{"formula": "ZnBe3Se4", "sg": "#215", "case": "(110) slab, ZnBeSe2 termination above Se, from the bulk band edges", "xc": "r2SCAN meta-GGA", "electron affinity χ [eV]": 2.84}
{"formula": "MgZn2O3", "sg": "#9", "xc": "r2SCAN meta-GGA", "volume [Å^3/atom]": 11.8}
{"formula": "Ti8ON7", "sg": "#225", "case": "(311) slab, Ti (out of 3 Ti) termination above Ti and, on the other side, 2 Ti (out of 3 Ti) termination above 4 N", "xc": "r2SCAN meta-GGA", "γ_avg [J m-2]": 2.46, "directionally averaged mean tensile surface stress f [N/m]": 1.1}
{"formula": "Sc4N3", "sg": "#166", "case": "(0001) slab, Sc termination above N", "xc": "r2SCAN meta-GGA", "outward displacement of the outermost Sc atoms relative to the slab centre [Å]": 0.01}
{"formula": "zinc aluminate spinel", "sg": "#227", "case": "Mn on the Zn site", "xc": "r2SCAN with HSE06 band edges", "remark": "Its formation energy is below zero at every Fermi level, so either the crystal takes up this defect in bulk, or a competing phase that would limit it isn't listed", "E_ZPL (electron capture, initial charge +1) [eV]": 4.01, "E_rel (e⁻ capture at q = +1) [eV]": 1.27, "mean phonon energy ħω for electron capture at q = +1 [meV]": 85, "Huang–Rhys factor S (lower bound, electron capture, q = +1)": 15.0, "classical barrier for nonradiative electron capture in the +1 charge state [eV]": 1.47, "luminescence peak if a centre of charge +1 captures an electron radiatively [eV]": 2.73}
{"formula": "Ga2SiSe", "sg": "I-42d", "case": "Se on Ga's site", "xc": "r2SCAN with HSE06 band edges", "(0/−) charge transition level above the VBM [eV]": 0.52, "(0/−) charge transition level below the CBM [eV]": 1.24}
{"formula": "Bi8Te3", "sg": "#166", "case": "(01-12) slab, Bi termination above Te and Bi and, on the other side, Te termination above Bi", "xc": "r2SCAN+rVV10", "γ_avg [J m-2]": 0.52, "directionally averaged mean tensile surface stress f [N/m]": 0.7}
{"formula": "ordered W0.5Mo0.5Se2", "sg": "#187", "case": "neutral Se vacancy defect, site 2g at 0 0 0.37, Se-rich", "xc": "r2SCAN+rVV10", "E_f [eV]": 3.03}
{"formula": "Mn2Sb3O6Cl", "sg": "#13", "xc": "r2SCAN+U+rVV10", "E_exfol [meV/Å^2]": 18.9, "energy cost per atom of exfoliating a layer [meV atom⁻¹]": 32, "ionisation energy I of the free-standing layer [eV]": 4.72, "monolayer EA [eV]": 2.01}
{"formula": "Li2CaGeO4", "sg": "I-42m", "case": "Ge vacancy", "xc": "r2SCAN with HSE06 band edges", "remark": "further charges may be stable", "(3+/2+) charge transition level above the VBM [eV]": 0.22, "(3+/2+) charge transition level below the CBM [eV]": 5.95, "(2+/+) charge transition level above the VBM [eV]": 1.59, "(2+/+) charge transition level below the CBM [eV]": 4.59, "(+/0) charge transition level above the VBM [eV]": 2.36, "(+/0) charge transition level below the CBM [eV]": 3.81}
{"formula": "Ba4In2Te2Se5", "sg": "#127", "case": "K on the Ba site, site 4e at 0 0 0.29", "xc": "r2SCAN+rVV10 with HSE06 band edges", "remark": "further charges may be stable", "E_ZPL (electron capture, initial charge 0) [eV]": 2.18, "E_rel (e⁻ capture at q = 0) [eV]": 0.46, "mean phonon energy ħω for electron capture at q = 0 [meV]": 14, "Huang–Rhys factor S (lower bound, electron capture, q = 0)": 32.2, "classical barrier for nonradiative electron capture in the 0 charge state [eV]": 1.59, "luminescence peak if a centre of charge 0 captures an electron radiatively [eV]": 1.72}
{"formula": "chalcopyrite AgInSe2", "sg": "I-42d", "case": "Mg on In's site, in the growth that favours it most", "xc": "r2SCAN+rVV10 with HSE06 band edges", "defect formation energy at mid-gap [eV]": 0.50}
{"formula": "alpha-quartz silicon dioxide", "case": "Mg on the Si site adjacent to Al on the Si site", "xc": "HSE06 hybrid DFT", "pair binding energy (Fermi level in the middle of the gap, positive if bound) [eV]": -1.16}
{"formula": "tetragonal rutile stannic oxide", "case": "Sb on the Sn site adjacent to In on the Sn site", "xc": "HSE06 hybrid DFT", "remark": "shallow levels aren't counted", "highest stable q [e]": 1, "lowest stable charge state [e]": 0}
{"formula": "KH4F5", "sg": "#88", "case": "F vacancy defect, site 4b at 0 0.25 0.62, in the growth that favours it most", "xc": "r2SCAN with HSE06 band edges", "defect formation energy at mid-gap [eV]": 0.81}
{"formula": "wurtz-stannite AgCd2GaS4", "case": "Si on the Ga site, in the growth that favours it most", "xc": "r2SCAN with HSE06 band edges", "remark": "further charges may be stable", "defect formation energy at mid-gap [eV]": 0.12}
{"formula": "Ba2TmInSe5", "sg": "#36", "case": "(010) slab, Se termination above InSe, from the bulk band edges", "xc": "r2SCAN+rVV10", "remark": "4f levels left out", "electron affinity χ [eV]": 4.37}
{"formula": "Al2TeSe4", "sg": "#87", "case": "(101) slab, Se termination above Al, Se and Te", "xc": "r2SCAN+rVV10", "outward displacement of the outermost Se atoms relative to the slab centre [Å]": 0.29}
{"formula": "InGeSe", "sg": "R-3m", "case": "Sb on Se's site, in the growth that favours it most", "xc": "r2SCAN+rVV10 with HSE06 band edges", "defect formation energy at mid-gap [eV]": 0.81}
{"formula": "SrZr4(AsO4)6", "sg": "#148", "case": "Mo on the As site", "xc": "r2SCAN with HSE06 band edges", "remark": "further charges may be stable", "(+/−) charge transition level above the VBM [eV]": 4.03, "(+/−) charge transition level below the CBM [eV]": 2.38}
{"formula": "Laves phase Mg2Cu3Si", "case": "(0001) slab, 3 Cu termination above Mg", "xc": "r2SCAN meta-GGA", "vacuum work function [eV]": 4.69}
{"formula": "A15 triniobium aluminide", "case": "single tin impurity atom", "xc": "r2SCAN meta-GGA", "remark": "it replaces Al; with a chemical potential of -1.05 eV for the replaced atom", "solution energy relative to the elemental solute [eV]": -1.07}
{"formula": "majindeite (Mg2Mo3O8)", "case": "Li on the Mg site, site 2b at 1/3 2/3 0, in the growth that favours it most", "xc": "r2SCAN with HSE06 band edges", "remark": "further charges may be stable", "defect formation energy at mid-gap [eV]": 0.48}
{"formula": "CePdSb2", "sg": "#129", "case": "(100) slab, CePdSb2 termination above CePdSb2", "xc": "r2SCAN meta-GGA", "sphere-integrated magnetisation of the outermost cerium atoms [μ_B]": 1.04}
{"formula": "Ba2ZnMoO6", "sg": "Fm-3m", "case": "O vacancy", "xc": "r2SCAN with HSE06 band edges", "remark": "further charges may be stable", "PL band width W(300 K) for hole capture by the +1 state [eV]": 0.61}
{"formula": "ordered BeTe0.5Se0.5", "sg": "#122", "xc": "r2SCAN meta-GGA", "computed direct band gap [eV]": 2.62, "computed band gap with SOC [eV]": 2.43}
{"formula": "C15 GdAl2", "case": "(110) slab, half a plane of Al termination above GdAl", "xc": "r2SCAN meta-GGA", "surface energy [J m-2]": 1.39}
{"formula": "Ag2ZnSiTe4", "sg": "#82", "case": "hole trapped by its own lattice distortion", "xc": "r2SCAN+rVV10", "remark": "no self-trapped carrier was found", "self-trapping energy [eV]": 0.00}
{"formula": "stannite Cu2CdGeTe4", "case": "(001) slab, half a plane of Cu termination above 2 Te", "xc": "r2SCAN+rVV10", "surface energy [J m-2]": 0.45}
{"formula": "CoFeO(PO4)", "sg": "#62", "case": "(100) slab, O termination above Fe", "xc": "r2SCAN+U", "sphere-integrated magnetisation of the outermost iron atoms [μ_B]": 3.75, "sphere-integrated magnetisation of the outermost cobalt atoms [μ_B]": 2.53}
{"formula": "Pd2TiIn", "sg": "#225", "case": "(100) slab, TiIn termination above 2 Pd and, on the other side, 2 Pd termination above TiIn", "xc": "r2SCAN meta-GGA", "γ_avg [J m-2]": 1.79, "directionally averaged mean tensile surface stress f [N/m]": 2.6}
{"formula": "KAuS5", "sg": "#72", "case": "small electron polaron", "xc": "r2SCAN meta-GGA", "self-trapping energy [eV]": 0.25, "level depth from the CBM (E_CBM − E) [eV]": 1.19, "lattice distortion energy [eV]": 0.94, "activation energy for hopping [eV]": 0.25}